Simulation summary

1. Si4O5N2 on Si(001), Si dangling bond (backed by three Si, a model of the Pb1 centre) with added CH3 near the interface, 1.1 Å into the Si from interface 2: r²SCAN (remark: one site in one model; the site was built around H, so may be tight; a lower structure may be missing; its depth differs with its charge; not checked against measurements) passivation reaction energy (negative if exothermic) exchanging atoms with graphite and H2 molecules (Fermi level at mid-gap of Si) -0.52 eV, passivation reaction energy (negative if exothermic) from CH4, releasing 1/2 H2 (Fermi level at mid-gap of Si) 0.72 eV